First-principles data

compound & symmetry & functional & remark & excess enthalpy over a mechanical mixture of P4/mmm BaSrHf2O6 and P4/mmm BaSrZr2O6 [meV/atom] \\
\hline
tetragonal Ba2Sr2Hf3ZrO12 & P4mm & DFT (LDA) & doubtful: it includes the strain energy of another functional's geometry & 0.134 \\
tetragonal BaSrHfZrO6 & P4/nmm & DFT-PBE & doubtful: it includes the strain energy of another functional's geometry & -0.291 \\